DFT (r2SCAN) run on In2HfF11 (Ibam) finished: mean Bader basin volume (In) = 10.8 Å³, mean Bader basin volume (Hf) = 9.3 Å³, mean Bader basin volume (F) = 13.9 Å³
DFT (r2SCAN) run on Ca2InRhO6 (P21/c) finished: mean Bader basin volume (Ca) = 11.4 Å³, mean Bader basin volume (In) = 11.3 Å³, mean Bader basin volume (Rh) = 10.1 Å³, mean Bader basin volume (O) = 12.8 Å³